1. H2MnPCO6 (space group C2/m, no. 12), point defect Pt_Mn, sublattice concentration 1/4: DFT (r2SCAN) net spin moment of the cell 17 μB, largest spin moment on one atom 4.448 μB
2. BaNiGa2(11-20) slab (space group R-3m, no. 166), 4.1 Å thick film: DFT-PBEsol surface energy 0.9 J/m2
3. CoIn6Bi2(10-10) slab (space group P-62m, no. 189), 6.9 Å thick film: r2SCAN+rVV10 surface energy 0.5 J/m2
4. WFe5Al4 (space group P4/mmm): EAM (force field) (remark: doubtful: it relaxed to a cell whose proportions differ from the given one's by over 8%) volume 14 Å³/atom
5. Ti8GaC4 (space group C2/m), Sc substituting for Ti (site 2 of 2), 1 in 16: r2SCAN-L density of states within about 0.4 eV of the Fermi level 0.608 states/eV per atom
6. Bi6MoO12 (space group R-3, no. 148), point defect S_O (next to 2 Bi), x_S = 8.33%: rSCAN theoretical widest gap near the Fermi level 2.095 eV, theoretical gap between filled and empty levels 2.095 eV
7. ZnInSn(110) slab (space group F-43m, no. 216), 4.6 Å thick film: DFT (r2SCAN) mean distance to the nearest neighbour 2.812 Å, distance between the film's outermost nuclei 2.630 Å, shortest distance between two atoms 2.808 Å
8. ordered Na0.5Li0.5RaAgAs2 (space group C222, no. 21): PET-MAD-S 1.6 (machine-learned potential) transverse speed of sound in a polycrystal 2.003 km/s, elastic Debye temperature 227.3 K
9. Ti3AlC2 (space group P63/mmc), Fe substituting for Al, 1 in 8: DFT-PBEsol density of states within about 0.4 eV of the Fermi level 0.405 states/eV per atom, spin polarisation near the Fermi level -5.70 %, net spin moment of the cell 2.288 μB, largest spin moment on one atom 2.635 μB
10. Y3Pd12Bi (space group P4/mmm, no. 123), point defect V_Pd^0 (site 5 of 5), 32-atom cell, μ_i = μ_i(pure element): hybrid DFT (HSE06) (remark: doubtful: it includes the strain energy of another functional's geometry) defect formation energy 1.5 eV
11. Pd8Zn2Sb(110) slab (space group C2/m, no. 12), 3.9 Å thick film: vdW-DF-cx (remark: doubtful: it includes the strain energy of another functional's geometry) surface energy 2.0 J/m2
12. ScTiIrNi (space group F-43m, no. 216): MACE-MPA-0 (machine-learned potential) shear modulus (Hill average) 34.46 GPa, Young's modulus (Hill average) 96.62 GPa, elastic constant C11 189.6 GPa, elastic constant C12 152.0 GPa, elastic constant C44 51.65 GPa, Poisson's ratio (Hill average) 0.402
13. Zr3AlN (space group Cmcm, no. 63): DFT-PBEsol density of states within about 0.4 eV of the Fermi level 0.616 states/eV per atom
14. Ta3Nb2N5 (space group P-6m2), neutral N vacancy (next to 3 Nb and 3 Ta), 40-atom cell: DFT (r2SCAN) density of states within about 0.4 eV of the Fermi level 0.172 states/eV per atom
15. Hf3ZrSe5Te3 (space group P1), Nb substituting for Hf (next to 4 Se and 2 Te), 1 in 6: HISS theoretical widest gap near the Fermi level 0.235 eV, theoretical gap between filled and empty levels 0.235 eV
16. WVS2Te2 (space group P-6m2, no. 187), point defect Sb_V, sublattice concentration 1/4: r2SCAN+D3(BJ) lattice constant a 3.439 Å, lattice constant c 12.89 Å, mean distance from the doped site to its 6 nearest neighbours 2.600 Å, change in volume per atom 3.679 %
17. HfMoSn2Se8 (space group C2/m, no. 12): r2SCAN+rVV10 (remark: not the ground state) energy of formation -0.7 eV/atom
18. Y6PSe3S2 (space group C2/m), (010) surface, 5.9 Å film: DFT-PBEsol work function 2.7 eV
19. NbCu2(100) slab (space group I4/mmm, no. 139), 8.1 Å thick film: r2SCAN+SOC work function 4.3 eV
20. Sc2Ir3Ga(10-10) slab (space group P-3m1, no. 164), 3.8 Å thick film: rev-vdW-DF2 theoretical band gap 0.0 eV
21. ordered Ge0.8125Si0.1875 (space group R3m, no. 160), point defect Pb_Ge (site 9 of 13), sublattice concentration 1/39: hybrid DFT (HSE06) substitution energy 1.0 eV
22. Tl2RuCl2Br4(001) slab (space group C2/m, no. 12), 5.8 Å thick film: hybrid DFT (HSE06) net moment 0.2 μB/atom
23. SrRhGe3(100) slab (space group I4mm, no. 107), 4.4 Å thick film: DFT (r2SCAN) work function 3.9 eV
24. Y4As3Te (space group P63/mmc): r2SCAN+SOC density of states within about 0.4 eV of the Fermi level 0.248 states/eV per atom